Computed values

## Al₃NAs₂ in I4̄m2, #119, +1.5% biaxial strain in the (001) plane
HSE06 results
calculated direct band gap: 1.214 eV

## BaSrZn₂Sn₂ in P3̄m1, #164
PBEsol results
a: 4.621 angstrom
c: 9.305 angstrom
theoretical density: 5.723 g/cc
mean nearest-neighbour distance: 2.953 angstrom

## SnGe₅N₈ in F4̄3m, #216
PBEsol results
CBM effective mass: 0.17 m0

## TaNbMoRh in P4mm, #99
PBEsol results
lowest q = 0 optical phonon frequency ν_opt (minus sign if imaginary): 115.1 cm^-1

## MnCuZn6 in P4/mmm, -2% biaxial strain in the (001) plane
r2SCAN results
strain component in the direction normal to (001): 4.429 %

## KCdTlCl6 in P312
PBEsol results
cell volume per atom: 29.9 Å³ per atom

## YCuPdIn in F-43m, on the lattice of YPtPdIn
r2SCAN results
mean nearest-neighbour distance: 2.924 angstrom
⟨d_NN⟩ (Cu site, 8-fold coordination): 2.924 angstrom

## Ba2CuAl7 in P-4m2
HSE06 results
formation energy: -0.25 eV atom⁻¹

## LaSbO4 in I41/a
HSE06 results
remark: without LO-TO splitting
ω_max(Γ): 756 cm^-1

## MgRuGa in I4mm, #107
SevenNet-0 (machine-learned potential) results
C44: 36.09 GPa
isotropic Poisson ratio (VRH): 0.308
v_L (polycrystal): 4.367 km s⁻¹
v_t (polycrystal): 2.302 km s⁻¹
Debye temperature from elastic wave velocities: 303.1 K

## ZrTiSe₂Te₂ in P3m1, #156, -1% uniaxial strain along [11-20]
r2SCAN+D3(BJ) results
a: 3.770 angstrom
c: 12.92 angstrom
theoretical density: 5.801 g/cc
mean nearest-neighbour distance: 2.683 angstrom
shortest center-to-vertex distance in the Te coordination polyhedron: 2.799 angstrom
longest Te–neighbour distance in the first coordination sphere: 2.895 angstrom

## TaNb₃Au₆ in Amm2, #38
TASK results
D(E) averaged from about 0.4 eV below to about 0.4 eV above E_F: 0.610 states/eV per atom

## Ta₂MoZn in P4/mmm, #123
r2SCAN results
resistivity ρ at 300 K: 17.5 μΩ·cm

## V3Se in Pm-3n, on the lattice of Nb3Se
r2SCAN results
lowest q = 0 optical phonon frequency ν_opt (minus sign if imaginary): -86.90 cm^-1

## tin carbide in P3m1, #156, +2.4% biaxial strain in the (0001) plane, other dimensions held
r2SCAN results
remark: doubtful
ε_∞ (isotropic average): 10.18
mean long-wavelength refractive index: 3.191

## CuPt-ordered GaAlAs₂
LDA results
cell volume per atom: 22.7 Å³ per atom

## Y₃H₃I₂ClBr₃ in Cm, #8
r2SCAN+D3(BJ) results
theoretical density: 4.674 g/cc
mean nearest-neighbour distance: 2.584 angstrom
a: 6.674 angstrom
cell length b: 11.56 angstrom
c: 7.678 angstrom
interaxial angle β in the conventional cell: 106.6 degrees

## In2GaAlP3Sb in Cm, -2% biaxial strain in the (001) plane
PET-OMAD-S (machine-learned potential) results
remark: without LO-TO splitting
ω_max(Γ): 394 cm^-1

## La₂Ir₂Ni in Immm, #71, +1.5% biaxial strain in the (001) plane
r2SCAN results
lowest q = 0 optical phonon frequency ν_opt (minus sign if imaginary): 62.76 cm^-1

## Ni2CuAl in I4/mmm
PET-OMat-S (machine-learned potential) results
lowest q = 0 optical phonon frequency ν_opt (minus sign if imaginary): 189.4 cm^-1

## Li₃AgSr₄As₄ in I4̄2m, #121
SOGGA results
remark: doubtful
CBM effective mass: 0.26 m0

## In₄AlP₄As in Imm2, #44, +1.5% biaxial strain in the (010) plane
r2SCAN results
E_strain: 4.856 meV per atom
average in-plane stress (tensile positive): 2.038 GPa

## SnGeSeTe in R3m
PBEsol results
remark: doubtful: the gap is so narrow that the bands may be inverted
CBM effective mass: 0.12 m0

## TaNbC₂ in I4₁/amd, #141
PBEsol results
formation energy: -0.66 eV atom⁻¹

## CsScSSe in R3m, #160
PBEsol results
remark: doubtful
reciprocal of the direction-averaged inverse hole effective mass: 0.497 m0

## B₅Bi₂As₂Sb in R3m, #160
r2SCAN results
theoretical density: 7.145 g/cc
mean nearest-neighbour distance: 2.169 angstrom
a: 3.653 angstrom
c: 44.87 angstrom
⟨d_NN⟩ (Bi site, 4-fold coordination): 2.311 angstrom

## HgSb₂S₂Cl₂ in C2/m, #12, on the lattice of HgSb2Se2Cl2
r2SCAN results
mean nearest-neighbour distance: 2.712 angstrom
⟨d_NN⟩ (S site, 3-fold coordination): 2.620 angstrom

## Zr₂SiGeO₈ in I4̄m2, #119, +2% biaxial strain in the (110) plane
PBEsol results
lowest q = 0 optical phonon frequency ν_opt (minus sign if imaginary): 125.0 cm^-1
ε_∞ (isotropic average): 4.403
mean long-wavelength refractive index: 2.098

## CrNi4 in I4/m
PBEsol results
C33: 346.9 GPa
C44: 171.2 GPa
highest zone-center phonon frequency of the computed cell: 291.8 cm^-1
isotropic Poisson ratio (VRH): 0.297
v_L (polycrystal): 6.688 km s⁻¹
v_t (polycrystal): 3.593 km s⁻¹

## zirconium ditelluride in R3̄m, #166, +0.5% biaxial strain in the (0001) plane
r2SCAN+D3(BJ) results
lowest q = 0 optical phonon frequency ν_opt (minus sign if imaginary): 102.1 cm^-1

## Zr₂As in P6̄2m, #189
PET-MAD-S 1.6 (machine-learned potential) results
cell volume per atom: 20.0 Å³ per atom

## YRhC₂ in Amm2, #38
MACE-MPA-0 (machine-learned potential) results
lowest q = 0 optical phonon frequency ν_opt (minus sign if imaginary): 151.1 cm^-1